Simulation summary

Formula & Space group & Case & Theory & Average outward breathing displacement of the defect's nearest neighbours [angstrom] & max. displacement of host atoms [angstrom] \\
\hline
Ca3Pd2 & R-3 & neutral Ca vacancy (4-fold site), 30-atom cell & r²SCAN & 0.159 & 0.463 \\